When N_O-N_O in ZrSiO4 (zirconium orthosilicate) (I41/amd, #141) is calculated with HSE06 (remark: the host may rearrange around N_O–N_O(+3)), the binding energy ((N_O–N_O)^{3+} formed from N_O^{1+} + N_O^{2+}, energy cost of separating the pair) is 3.63 eV.
We ran r2SCAN on the (001) surface of Y2WO6 (P212121) (ending in O over O) and found that its Δz of surface O (positive away from the slab center) is 0.48 angstrom.
We ran r²SCAN+rVV10 on hole self-trapping in MgCd3Te4 (I-42m, #121) (remark: no self-trapped carrier was found) and found that its stabilisation energy of the self-trapped state is 0.00 eV.
We ran r2SCAN on a random alloy of Cu3Sb0.75Fe0.25S4 (I-42m) and found that its average magnitude of the local Fe spin moment (atomic spheres) is 3.34 μ_B.
When Te_Cd in Cd2ZnTe3 (Cc, #9) (Wyckoff site 4a, x = 0.0, y = 0.25, z = 0.5) is calculated with HSE06 (remark: further charges may be stable), the ε(1+/2+) − E_v is 0.16 eV, the E_c − ε(1+/2+) is 1.60 eV, the ε(0/1+) − E_v is 0.46 eV, the E_c − ε(0/1+) is 1.30 eV, the ε(2−/0) − E_v is 1.49 eV and the E_c − ε(2−/0) is 0.27 eV.
We ran r2SCAN on a randomly substituted solid solution of Cu2Zn0.25Mg0.75SiSe4 (Pmn21, #31) and found that its atomic volume is 22 A^3/atom.
We ran r²SCAN+rVV10 with HSE06 band edges on Ni on In's site in CdInAsS (R3m) and found that its zero-phonon line for electron capture in charge state 0 is 0.48 eV, its relaxation energy E_rel (electron capture, initial charge 0) is 0.20 eV, its mean phonon energy ħω for electron capture at q = 0 is 21 meV, its Huang–Rhys factor (lower bound) for electron capture in the 0 charge state is 9.2, its classical nonradiative multiphonon (NMP) barrier for electron capture in charge state 0 is 0.10 eV and its E_em (radiative e⁻ capture, initial charge 0) is 0.28 eV.
When distorted-rutile niobium dioxide (I41/a, #88) is calculated with r²SCAN with HSE06 band edges, the p-type Fermi-level pinning energy relative to the valence band maximum is 0.38 eV.
We ran r²SCAN with HSE06 band edges on Zr_La in La3AgSiSe7 (P63, #173) and found that its zero-phonon line energy E_ZPL for capture of a hole by the defect with charge 0 is 1.71 eV, its reorganization energy for hole capture by the q = 0 defect is 0.35 eV, its mean phonon energy ħω for hole capture at q = 0 is 18 meV, its lower bound on the Huang–Rhys factor S for hole capture in charge state 0 is 19.5, its classical energy barrier for hole capture by multiphonon emission at charge 0 is 1.29 eV and its PL peak position for radiative hole capture by the 0 charge state is 1.35 eV.
When the (101) surface of TiRh4In3 (I4/mmm) (ending in half a plane of In over Rh) is calculated with r2SCAN, the work function Φ is 4.4 eV.
We ran r²SCAN with HSE06 band edges on V_S in Cu2In2Se3S (C2, #5) (in the growth limit that most favours this defect) (remark: further charges may be stable) and found that its defect formation enthalpy with the Fermi energy at midgap is 1.22 eV.
We ran r2SCAN on the (001) surface of Mn4Co5Ga (P4/mmm, #123) (top layer half a plane of Ga, then Co) and found that its directionally averaged tensile surface stress is 3.0 N/m.